Q: What does r2SCAN molecular dynamics give for one impact of a neutral 5 eV F atom on dimerized Si(100) (2×1) with a single Cl chemisorbed on every dimer atom (normal incidence aimed 1.91 Å from one Si and 0.14 Å from another, these lying 1.2 Å and 2.5 Å below the top respectively, slab at 0 K, at F$_{max}$ on the projectile) (remark: one trajectory, not a mean)?
A: The force on the incident particle is 20.6 eV/Å, the separation between the projectile and its nearest Si neighbour is 1.37 Å and the projectile depth coordinate measured from the host's highest atom (positive into the solid) is 1.19 Å.